Crystal  Case  Method  Remark  Thermochemical threshold Eth(0 K) [eV]
TaO(OH)₂⁻ + OH channel of dissociative attachment to TaO(OH)₃ in the gas phase  -  ωB97M-V//ωB97X-D3(BJ)  not checked against measurements  4.34
gas-phase dissociative ionization e⁻ + SiMeI → SiI + CH3⁺ + 2 e⁻  -  CCSD(T)//ωB97X-D3(BJ)  not checked against measurements  12.80
the gas-phase dissociative ionization e⁻ + SiClI → SiI⁺ + Cl + 2 e⁻  -  B2GP-PLYP-D3(BJ)//ωB97X-D3(BJ)  not checked against measurements  11.39
appearance of O⁺ from gaseous TeOBr₂ under electron impact (co-products: TeBr₂ + 2 e⁻)  -  B2GP-PLYP-D3(BJ)//ωB97X-D3(BJ)  not checked against measurements  17.22
SH⁻ + Hf(SH) fragmentation channel in DEA to gaseous Hf(SH)₂  -  CCSD(T)//ωB97X-D3(BJ)  not checked against measurements  1.86
the gas-phase ion-pair formation e⁻ + tBuF → CH3CFCH3⁺ + CH3⁻ + e⁻  parent molecule: tert-butyl fluoride  PBE0-D3(BJ)//ωB97X-D3(BJ)  not checked against measurements  10.81
gas-phase dissociative ionization e⁻ + Hdmpd → dmpd + H⁺ + 2 e⁻  parent molecule: 2,4-dimethyl-1,3-pentadiene, dmpd: 2,4-dimethylpentadienyl radical  r2SCAN-D4//ωB97X-D3(BJ)  -  16.87
gas-phase dissociative electron attachment e⁻ + SnCpCl3 → SnCpCl2⁻ (rearranged) + Cl  -  PBE0-D3(BJ)//ωB97X-D3(BJ)  not checked against measurements  -0.09
gas-phase dissociative ionization e⁻ + SnH2(NHMe2) → SnH2⁺ (as loosely held pieces) + HNMe2 + 2 e⁻  -  B2GP-PLYP-D3(BJ)//ωB97X-D3(BJ)  not checked against measurements  8.71
gas-phase dissociative electron attachment e⁻ + GeMe(SiH3) → GeMe + SiH3⁻  -  B2GP-PLYP-D3(BJ)//ωB97X-D3(BJ)  not checked against measurements  1.15
appearance of Cl⁺ from gaseous HfCl₃(NH₃) under electron impact (co-products: HfCl₂(NH₃) + 2 e⁻)  -  B2GP-PLYP-D3(BJ)//ωB97X-D3(BJ)  not checked against measurements  18.29
the gas-phase dissociative ionization e⁻ + Fe(C2H4)(CO)4 → Fe(CO)4 + C2H4⁺ + 2 e⁻  -  B2GP-PLYP-D3(BJ)//ωB97X-D3(BJ)  not checked against measurements; the double hybrid and the other functionals disagree; a ground state's spin is unsure; spin-contaminated  12.87
the gas-phase dissociative electron attachment e⁻ + AlMe(nBu) → Al(nBu) + CH3⁻  -  ωB97M-V//ωB97X-D3(BJ)  not checked against measurements  1.78
appearance of Cl⁺ from gaseous CuHCl under electron impact (co-products: CuH + 2 e⁻)  -  CCSD(T)//ωB97X-D3(BJ)  not checked against measurements  15.29
dissociative attachment process e + TaCl₄(OCH₂CF₃) → Cl + TaCl₃(OCH₂CF₃)⁻ in the gas phase  -  r2SCAN-D4//ωB97X-D3(BJ)  not checked against measurements  2.29
gas-phase dissociative ionization e⁻ + AlCpCl2 → AlCl2⁺ + Cp + 2 e⁻  -  ωB97M-V//ωB97X-D3(BJ)  not checked against measurements  11.25
gas-phase dissociative ionization e⁻ + TaCl2(OMe) → TaCl(OMe)⁺ + Cl + 2 e⁻  -  ωB97M-V//ωB97X-D3(BJ)  not checked against measurements; spin-contaminated  12.01
the gas-phase dissociative ionization e⁻ + ZrMeCl → ZrMe⁺ + Cl + 2 e⁻  -  CCSD(T)//ωB97X-D3(BJ)  not checked against measurements; a ground state's spin is unsure  11.36
ion-pair production in the gas phase (e + LaHCl₂ → LaHCl⁺ + Cl⁻ + e)  -  CCSD(T)//ωB97X-D3(BJ)  not checked against measurements  7.54
gas-phase dissociative electron attachment e⁻ + SbH2(SMe) → SbH2 + SMe⁻  -  B2GP-PLYP-D3(BJ)//ωB97X-D3(BJ)  not checked against measurements  0.62
appearance of O⁺ from gaseous MoO₂Cl₂ under electron impact (co-products: MoOCl₂ + 2 e⁻)  -  r2SCAN-D4//ωB97X-D3(BJ)  not checked against measurements  20.09
gas-phase dissociative electron attachment e⁻ + SiEt2Cl → SiEtCl + C2H5⁻  -  PBE0-D3(BJ)//ωB97X-D3(BJ)  not checked against measurements  2.73
dissociative attachment of an electron to an isolated CF₃CHFCF₃ molecule to give atomic fluorine and the rearranged anion CF₃CHFCF₂⁻  parent molecule: 1,1,1,2,3,3,3-heptafluoropropane  B2GP-PLYP-D3(BJ)//ωB97X-D3(BJ)  not checked against measurements  2.31
gas-phase ion-pair formation e⁻ + AlMe2(NEt2) → AlMe2⁻ + NEt2⁺ (rearranged) + e⁻  -  r2SCAN-D4//ωB97X-D3(BJ)  not checked against measurements  8.26
gas-phase dissociative ionization e⁻ + SnMe2(NH2)2 → SnMe(NH2)2⁺ + CH3 + 2 e⁻  -  ωB97M-V//ωB97X-D3(BJ)  not checked against measurements  9.14
appearance of F⁺ from gaseous SiFBr₃ under electron impact (co-products: SiBr₃ + 2 e⁻)  -  B2GP-PLYP-D3(BJ)//ωB97X-D3(BJ)  not checked against measurements  23.68
reaction Rh(NH₂)(g) + e⁻ → Rh⁺(g) + NH₂(g) + 2e⁻  -  PBE0-D3(BJ)//ωB97X-D3(BJ)  not checked against measurements; an atom's spin-orbit lowering may be too small  10.03
the gas-phase dissociative ionization e⁻ + ZnCl2(CO) → ZnCl2⁺ + CO + 2 e⁻  -  B2GP-PLYP-D3(BJ)//ωB97X-D3(BJ)  not checked against measurements  11.87
OH⁺ + Zn(OH) + 2e⁻ fragmentation channel of gas-phase Zn(OH)₂ under electron impact  -  PBE0-D3(BJ)//ωB97X-D3(BJ)  not checked against measurements  17.00
gas-phase dissociative ionization e⁻ + GeMe3(StBu) → GeMe3 + StBu⁺ (rearranged) + 2 e⁻  -  B2GP-PLYP-D3(BJ)//ωB97X-D3(BJ)  not checked against measurements  9.77
dissociative attachment process e + GaCl₂I → I + GaCl₂⁻ in the gas phase  -  PBE0-D3(BJ)//ωB97X-D3(BJ)  not checked against measurements  -0.08
ion-pair production in the gas phase (e + TaOCl₃ → TaCl₃⁺ + O⁻ + e)  -  ωB97M-V//ωB97X-D3(BJ)  not checked against measurements  14.13